Simulation summary

Compound & Symmetry & System & Theory & Remark & Formation energy E_f [eV] \\
\hline
trigonal Ti5NbC2N4 & P3m1, No. 156 & point defect V_N^× (site 4 of 4), 48 atoms per supercell, pure elements as reference & DFT-HSE06 & doubtful: it includes the strain energy of another functional's geometry & 2.45 \\
trigonal CsSrSbBr6 & P312, No. 149 & point defect Sb_Br^×, 27 atoms per supercell, pure elements as reference & DFT-r2SCAN & - & 3.52 \\
orthorhombic Ti4ZnN2 & Cmcm, No. 63 & point defect V_Zn^×, 42 atoms per supercell, pure elements as reference & DFT-HSE06 & doubtful: it includes the strain energy of another functional's geometry & 1.63 \\
rhombohedral RbAuF6 & R-3, No. 148 & point defect V_F^×, 24 atoms per supercell, pure elements as reference & DFT-r2SCAN & doubtful: two programs disagree under PBEsol & 1.95 \\
monoclinic Pd11In5 & P2/m, No. 10 & point defect V_Pd^× (site 6 of 7), In-rich case, periodic cell with 32 atoms & optB88-vdW & doubtful: it includes the strain energy of another functional's geometry & 0.32 \\
cubic SrPd4In & F-43m, No. 216 & point defect Sr_In^×, 24 atoms per supercell, pure elements as reference & DFT-r2SCAN & - & -0.72 \\
monoclinic V3Mo5N8 & P2/m, No. 10 & neutral antisite vanadium on the Mo sublattice (site 1 of 4), 32 atoms per supercell, pure elements as reference & r2SCAN+rVV10 & - & -1.66 \\
FePd2Cu & P4/mmm & neutral O interstitial, 32-atom cell, from the pure elements & DFT-HSE06 & doubtful: it includes the strain energy of another functional's geometry & 1.21 \\
hexagonal V4InAlC2 & P-6m2, No. 187 & point defect Al_V^× (site 2 of 2), 32 atoms per supercell, pure elements as reference & r2SCAN+SOC & doubtful: it includes the strain energy of another functional's geometry & 1.37 \\
tetragonal Ca2Cu4AlGe3 & P-4m2, No. 115 & point defect Al_Cu^× (site 3 of 3), 30 atoms per supercell, pure elements as reference & DFT-r2SCAN & - & 0.22 \\
Zr5TaSi4 & P4/m & neutral H interstitial, 30-atom cell, from the pure elements & MACE-MPA-0 (machine-learned potential) & - & -0.78 \\
tetragonal ScZrTaO6 & P42nm, No. 102 & point defect Sc_Zr^×, 36 atoms per supercell, pure elements as reference & DFT-HSE06 & doubtful: it includes the strain energy of another functional's geometry & 3.18 \\
tetragonal Ba3InS4Cl & I4/mcm, No. 140 & point defect V_In^×, 36 atoms per supercell, pure elements as reference & DFT (LDA) & doubtful: it includes the strain energy of another functional's geometry & 4.64 \\
GaAl3As4 & R3m & neutral As vacancy (site 2 of 4), under -2% of biaxial strain in the (0001) plane ({111} on the underlying cubic axes), 32-atom cell, from the pure elements & LAK & doubtful: it includes the strain energy of another functional's geometry & 4.23 \\
CeCr2CSi2 & P4/mmm & neutral C-on-Si antisite, 24-atom cell, from the pure elements & DFT-r2SCAN & - & 2.06 \\
W2Rh3Zn & P4/mmm & neutral Zn-on-Rh antisite (next to 4 Rh, 4 W and 4 Zn), 24-atom cell, from the pure elements & SOGGA & doubtful: it includes the strain energy of another functional's geometry & 0.79 \\